* EuPd2Al3 in P6/mmm: r2SCAN electrons per atom (filled shells, Al 3p) 2.1, band centre from the Fermi level (filled shells, Al 3p) -3.19 eV
* lithium iridium thallium hydride (LiIrTl2H6) in P-3m1: r2SCAN field gradient Vzz (Li) -0.32 ×10²¹ V/m², field gradient's asymmetry (Li) 0.00, quadrupole coupling size (Li) 0.307 MHz, highest NQR line (Li) 0.154 MHz, field gradient Vzz (Tl) 9.66 ×10²¹ V/m², field gradient's asymmetry (Tl) 0.00
* TiAlGe in Cmcm: r2SCAN nearest neighbours (Al–Al) 2.65 Å, nearest neighbours (Ti–Ge) 2.65 Å
* Pd2In2Al intermetallic in P-3m1: r2SCAN mean Bader basin volume (Pd) 21.6 Å³, mean Bader basin volume (In) 19.9 Å³, mean Bader basin volume (Al) 9.3 Å³
* WC-type tantalum monoarsenide: r2SCAN reflectance (450 nm) 45 %, reflectance (550 nm) 49 %, reflectance (633 nm) 51 %, reflectance (650 nm) 51 %
* Zr2Br3Cl3 in P-62m: r²SCAN+rVV10 volume 28.9 Å³/atom
* calcium plutonium zirconium nitride (Ca4Pu3ZrN8) in R-3m: r2SCAN mean Bader basin volume (Ca) 12.2 Å³, mean Bader basin volume (Pu) 16.6 Å³, mean Bader basin volume (Zr) 11.6 Å³, mean Bader basin volume (N) 15.5 Å³
* Sc4Cu3In intermetallic in R-3m: r2SCAN bulk modulus 89 GPa
* ZrAu8 intermetallic in I4/mmm: r2SCAN unscreened plasma energy of free electrons 4.45 eV, least unscreened plasma energy over polarisations 4.19 eV, lowest plasmon 10.70 eV, plasmonic quality −ε1/ε2 at 633 nm 0.67, sunlight absorbed by an opaque piece 37 %, daylight through a 10 nm film 40 %
* Ca2YZn3 intermetallic in P4/mmm: r2SCAN formation energy -0.29 eV/atom
* K2NiF4-type Rb2MgF4 in I4/mmm: r2SCAN field gradient Vzz (Rb) 0.25 ×10²¹ V/m², field gradient's asymmetry (Rb) 0.00, quadrupole coupling size (Rb) 0.814 MHz, highest NQR line (Rb) 0.407 MHz, field gradient Vzz (Mg) -0.78 ×10²¹ V/m², field gradient's asymmetry (Mg) 0.00
* YNi2Ga2 intermetallic in I4/mmm: r2SCAN colour CIELAB (L*) 77, colour CIELAB (a*) 2, colour CIELAB (b*) 9, colour CIELAB (C*) 9
* lithium zinc hydride (Li2ZnH4) in Pnma: r²SCAN shifted to the HSE06 gap refractive index at 589 nm (along a) 1.92, refractive index at 589 nm (along b) 1.94, refractive index at 589 nm (along c) 1.96
* ScRh3Al2 intermetallic in P4/mmm: r2SCAN volume 14.3 Å³/atom
* LiPtH2F8 in P-1: r²SCAN+rVV10 other spins edge below the valence band top 0.16 eV, other spins edge above the conduction band bottom 2.62 eV
* YMg3Ag2 intermetallic in P63/mmc: r2SCAN mean Bader basin volume (Y) 18.4 Å³, mean Bader basin volume (Mg) 8.8 Å³, mean Bader basin volume (Ag) 42.1 Å³
* CsAlBP2O8(OH) in P21/c: r2SCAN electron density of states mass 0.64 m_e, effective density of conduction states at 300 K 1.3e+19 per cm³, distance to the next conduction band 0.77 eV, hole mass 11 m_e, hole density of states mass 15 m_e, effective density of valence states at 300 K 1.5e+21 per cm³
* K4AgCu3F12 in I4/mmm: r²SCAN+U electrons per atom (filled shells, F 2p) 5.7, band centre from the valence band top (filled shells, F 2p) -3.34 eV
* Mn6Ga5 in C2/m: r2SCAN formation energy -0.17 eV/atom
* AgFe2GaTe4 in I-42m: r²SCAN+rVV10 mean Bader basin volume (Ag) 24.5 Å³, mean Bader basin volume (Fe) 16.5 Å³, mean Bader basin volume (Ga) 18.1 Å³, mean Bader basin volume (Te) 38.6 Å³
* Pd3Au3Al intermetallic in Cmmm: r2SCAN mean Bader basin volume (Pd) 17.1 Å³, mean Bader basin volume (Au) 20.0 Å³, mean Bader basin volume (Al) 5.9 Å³
* nickel(II) metavanadate (NiV2O6) in P-31m: r²SCAN+U hole mass (in the ab plane) 5.5 m_e, hole mass (along c) 1.8 m_e
* VAlGe in P4/nmm: r2SCAN (remark: metallic, and in good metals electrons carry most of the heat) bulk over shear modulus 2.05, longitudinal sound speed 6.32 km/s, transverse sound speed 3.44 km/s, mean sound speed 3.84 km/s, Debye temperature 460 K, minimum lattice thermal conductivity 1.2 W/(m K)
* RbNa3Li12Si4O16 in I4/m: r²SCAN shifted to the HSE06 gap refractive index at 589 nm (across c) 1.60, refractive index at 589 nm (along c) 1.59
* IrZnSn intermetallic in P4/nmm, 119Sn Mössbauer spectroscopy: r2SCAN isomer shift against CaSnO3 or SnO2 (Sn) 1.86 mm/s, quadrupole splitting (Sn) 1.40 mm/s, field gradient Vzz (Sn) -16.9 ×10²¹ V/m², field gradient's asymmetry (Sn) 0.00
* Zr2IrGa2 intermetallic in P4/mbm: r2SCAN wavelength (dip in reflectance) 580 nm, reflectance (dip in reflectance) 46 %
* EuSbO2I in Cmcm: r²SCAN shifted to the HSE06 gap refractive index at long wavelengths 2.18, electronic permittivity 4.77, refractive index at 589 nm 2.38, birefringence at long wavelengths 0.060, birefringence at 589 nm 0.066, onset of direct absorption at 1 per μm 2.26 eV
* Ta2Be intermetallic in I4/mcm: r2SCAN nearest neighbours (Be–Be) 2.45 Å, nearest neighbours (Ta–Be) 2.57 Å
* C14H13BrClN3O3 in P-1: r²SCAN+rVV10 distance to the next valence band 0.10 eV
* C14H8Br2 in P21: r²SCAN+SOC valence spin splitting 1 meV, conduction spin splitting 0.00 meV
* barium lanthanum oxide (BaLa2O2) in I4/mmm: r²SCAN+rVV10 electrons per atom (filled shells, O 2p) 4.7, band centre from the Fermi level (filled shells, O 2p) -5.41 eV
* Pt3Ga intermetallic in P4/mbm: r2SCAN shear modulus 70.1 GPa, Young's modulus 191 GPa, Poisson ratio 0.36, density 18.2 g/cm³, hydrostatic bulk modulus 234 GPa, universal anisotropy index 0.27